YSc2InN4 (P2/m) by GGA-PBEsol => effective mass of electrons 0.26 m₀
Cu2CoSiO5 (C2/m), neutral Si-on-Co antisite, 36-atom cell, from the pure elements by vdW-DF2 (remark: doubtful: it includes the strain energy of another functional's geometry) => ΔE_f -2.2 eV
NbMo2Pt(110) surface (Ama2), t_film = 8.2 Å by HSE06 hybrid DFT => work function φ 4.3 eV
CuPbF6 (R-3) by MS-PBEl => electronic density of states near the Fermi level (within about 0.2 eV) 0.329 states/eV per atom, spin polarization P close to the Fermi level -98.32 %, maximum local spin moment 0.854 μB
Cu7Al3(110) surface (C2/m), t_film = 7.1 Å by HSE06 hybrid DFT (remark: doubtful: the cells may differ in a second way, such as a distortion that only some of them made, so their differences needn't come from the stated change) => work function φ 4.4 eV
IrPt4Pd3(100) surface (I4/mmm), t_film = 5.8 Å by r2SCAN meta-GGA => average nearest-neighbor distance 2.704 Å, vertical distance between the film's topmost and bottommost nuclei 4.034 Å, minimum nearest-neighbour distance 2.664 Å
In3AlSb4 (P-1), neutral Sb vacancy (next to 2 Al and 4 In), 32-atom cell, chemical potentials of the pure elements by r2SCAN meta-GGA => ΔE_f 0.3 eV
TaPt(100) surface (Pmma), t_film = 11.5 Å by GGA-PBEsol => E_surf 2.5 J/m2
NaLi2LaBi2 (C2/m), neutral Na vacancy, 24-atom cell, from the pure elements by BLYP (remark: doubtful: it includes the strain energy of another functional's geometry) => ΔE_f 0.7 eV
Ga3Al2P5(100) surface (C2), t_film = 8.6 Å by r²SCAN+D3(BJ) (remark: doubtful: it includes the strain energy of another functional's geometry) => E_surf 1.6 J/m2
BaIrRhCu (R3m), (11-20) surface, 4.3 Å film by GGA-PBEsol => net spin moment 0.3 Bohr magnetons per atom
TaPtS2Se2 (Cm) by r²SCAN+D3(BJ) => electronic density of states near the Fermi level (within about 0.2 eV) 0.555 states/eV per atom
skutterudite iridium triphosphide, As dopant on a P site, on 1 of 24 sublattice sites by GGA-PBEsol => energy of substitution 0.6 eV
RbAu2PSe4 (I222), (010) surface, 12.0 Å film by HSE06 hybrid DFT => calculated E_g^dir 2.684 eV
HfZrAs2S2 (C2) by optB88-vdW => electronic density of states near the Fermi level (within about 0.4 eV) 0.181 states/eV per atom
AuTlS2(100) surface (P4/mbm), t_film = 3.7 Å by vdW-DF3-opt2 => ionization potential (IP) 5.3 eV